Simulation summary

MnFe2Si [Fm-3m], +1.5% uniaxial strain along [001], other dimensions held by PBEsol → density of states within about 0.2 eV of the Fermi energy 0.985 states/eV per atom, average vF 1.334 10⁵ m/s, spin polarisation of the electronic states near the Fermi level 97.86 %, maximum local spin moment 2.438 Bohr magnetons, strain energy Es 1.911 meV atom⁻¹, stress along the uniaxial loading direction (positive for tension) 4.061 GPa
CdPt2Si2 [C2/m], on the lattice of MgPt2Si2 by r2SCAN → wavenumber of the lowest-lying optical phonon at the Brillouin zone centre (negative if imaginary) 67.92 cm^-1